Calculated properties

According to PET-MAD-S 1.6 (machine-learned potential), ScRu2Sb2 in I4/mmm has a frequency of the lowest Γ-point optical mode (negative values denote imaginary frequencies) of 51.66 1/cm. According to PBEsol, hexagonal K3Bi in P63/mmc has a frequency of the lowest Γ-point optical mode (negative values denote imaginary frequencies) of 27.01 1/cm. At the PET-OMAD-S (machine-learned potential) level, Hf11 Ru1 in Immm shows a frequency of the lowest Γ-point optical mode (negative values denote imaginary frequencies) of 17.84 1/cm. At the PBEsol level, B6 Sc1 Ti2 in P6/mmm shows a frequency of the lowest Γ-point optical mode (negative values denote imaginary frequencies) of 283.9 1/cm. According to SevenNet-0 (machine-learned potential), Au1 Cu2 Pd6 Sn3 in Pmmm (-0.75% (010) biaxial strain) has a frequency of the lowest Γ-point optical mode (negative values denote imaginary frequencies) of 26.33 1/cm. According to PBEsol, Ag4 Al5 in P-1 has a frequency of the lowest Γ-point optical mode (negative values denote imaginary frequencies) of 72.87 1/cm. At the PET-OMat-S (machine-learned potential) level, VPt4Ge3 in I4/mmm shows a frequency of the lowest Γ-point optical mode (negative values denote imaginary frequencies) of -62.91 1/cm. At the PBEsol level, Mn1 Ni4 Pt3 in P4/mmm (remark: not the ground state) shows a frequency of the lowest Γ-point optical mode (negative values denote imaginary frequencies) of 59.70 1/cm. According to PBEsol, Li2 Pt1 Sr1 in Cmcm has a frequency of the lowest Γ-point optical mode (negative values denote imaginary frequencies) of 40.10 1/cm. At the r2SCAN level, Au1 Bi2 Zr6 in P-62m shows a frequency of the lowest Γ-point optical mode (negative values denote imaginary frequencies) of 77.28 1/cm. According to SevenNet-0 (machine-learned potential), CaPdNi in Imma has a frequency of the lowest Γ-point optical mode (negative values denote imaginary frequencies) of 74.05 1/cm. According to PBEsol+D3(BJ), H1 Lu1 O1 in F-43m has a frequency of the lowest Γ-point optical mode (negative values denote imaginary frequencies) of 357.7 1/cm. At the r²SCAN+D3(BJ) level, C<sub>2</sub>H<sub>6</sub>Br<sub>5</sub>SeTa in Cmc2<sub>1</sub> (at 2 gigapascals) shows a frequency of the lowest Γ-point optical mode (negative values denote imaginary frequencies) of -25.82 1/cm. At the PBEsol level, Ag1 W3 in Fm-3m (fixed FeW<sub>3</sub> cell) shows a frequency of the lowest Γ-point optical mode (negative values denote imaginary frequencies) of 130.5 1/cm. According to MACE-MPA-0+D3(BJ) (machine-learned potential), C1 S2 in Pnma (at 1.5 gigapascals) (remark: doubtful: it relaxed to a cell whose proportions differ from the given one's by over 8%) has a frequency of the lowest Γ-point optical mode (negative values denote imaginary frequencies) of 47.73 1/cm. At the HSE06 level, Mn1 Ni5 in P-62m (remark: doubtful) shows a frequency of the lowest Γ-point optical mode (negative values denote imaginary frequencies) of -247.5 1/cm. According to PET-OMat-S (machine-learned potential), Ag3 Ni1 Pt2 in C2/m has a frequency of the lowest Γ-point optical mode (negative values denote imaginary frequencies) of 65.94 1/cm. According to SevenNet-l3i5 (machine-learned potential), Cu1 Ga1 U1 in P-62m (remark: doubtful: it relaxed to a cell whose proportions differ from the given one's by over 8%) has a frequency of the lowest Γ-point optical mode (negative values denote imaginary frequencies) of -79.72 1/cm. According to SOGGA, Mn2CoZn in F-43m (remark: not the ground state) has a frequency of the lowest Γ-point optical mode (negative values denote imaginary frequencies) of 186.1 1/cm. At the PET-OMat-S (machine-learned potential) level, Mo2 Nb1 Pt2 Si6 in Cm shows a frequency of the lowest Γ-point optical mode (negative values denote imaginary frequencies) of 65.03 1/cm. According to PET-MAD-S 1.6 (machine-learned potential), SrMg2Au2In2 in R-3m has a frequency of the lowest Γ-point optical mode (negative values denote imaginary frequencies) of 33.06 1/cm. At the PET-OMAD-S (machine-learned potential) level, Sr2AgBi in P4/mmm (started as P4/mmm (form 1)) shows a frequency of the lowest Γ-point optical mode (negative values denote imaginary frequencies) of 59.19 1/cm. According to rVV10, VSTe in P2/m has a frequency of the lowest Γ-point optical mode (negative values denote imaginary frequencies) of 58.60 1/cm. At the PET-OMAD-S (machine-learned potential) level, GeBi2Te4 in I-4m2 shows a frequency of the lowest Γ-point optical mode (negative values denote imaginary frequencies) of -86.26 1/cm.